Mg$_{2}$O$_{3}$RuSr$_{3}$ (space group P4/nmm)
functional: r2SCAN+rVV10
shear modulus: 53 GPa
Young's modulus: 133 GPa

ZnBe3Te4 (space group P63mc)
functional: r²SCAN
bulk modulus: 56 GPa

ClLa$_{2}$MgO$_{5}$Y (space group P2$_{1}$/c)
functional: r2SCAN+rVV10
elongation of the equilibrium shape: 1.01
flatness of the equilibrium shape: 3.08
share of the equilibrium shape on its main form of face: 60 %
mean surface energy of the equilibrium shape: 0.66 J/m²
formation energy of a 5 nm particle: -3.407 eV per atom
sphericity of the equilibrium shape: 0.73

(11$\bar{2}$0)-oriented ordered Ba$_{0.5}$Sr$_{0.5}$As surface (space group P$\bar{6}$2m)
functional: r²SCAN
surface energy: 0.6 J/m²

Na$_{2}$O$_{4}$Re (space group I4/mmm)
functional: r²SCAN
bulk modulus: 109 GPa

Cu2MgTiO4 (space group C2/m)
functional: r²SCAN
electron self-trapping energy: 0.05 eV
depth of the self-trapped electron's level: 0.42 eV

ordered MgTe$_{0.25}$Se$_{0.75}$ (space group I$\bar{4}$2m)
functional: HSE
calculated band gap: 3.3 eV

GeIr$_{2}$Ti (space group Fm$\bar{3}$m)
functional: r²SCAN
volume: 15 Å³ per atom